DFT results

tetragonal Mg$_{4}$As$_{2}$Te (P4/mmm, No. 123) | PBE+D4 (remark: doubtful: it includes the strain energy of another functional's geometry) | formation energy: -0.33 eV/atom
cubic ordered GaP$_{0.5}$As$_{0.5}$ (P2$_{1}$3, No. 198) | DFT-PBE | formation energy: -0.22 eV/atom
rhombohedral Pt$_{4}$NaSb$_{2}$ (R$\bar{3}$m, No. 166) | PET-OMAD-S (machine-learned potential) | formation energy: -0.29 eV/atom
tetragonal AlTiC$_{2}$ (P4/mmm, No. 123) | DFT-PBE | formation energy: -0.10 eV/atom
trigonal MoSiC$_{2}$ (P3m1, No. 156) | DFT-PBE (remark: doubtful: it includes the strain energy of another functional's geometry) | formation energy: 0.18 eV/atom
hexagonal CdPbSe$_{2}$ (P$\bar{6}$m2, No. 187) | SCAN (remark: doubtful: it includes the strain energy of another functional's geometry) | formation energy: -0.39 eV/atom
rhombohedral BiNaO$_{2}$ (R$\bar{3}$m, No. 166) | DFT (LDA) | formation energy: -1.15 eV/atom
monoclinic ordered Sn$_{0.5}$Ge$_{0.5}$Se$_{0.5}$Te$_{0.5}$ (Pm, No. 6) | rev-vdW-DF2 | formation energy: -0.25 eV/atom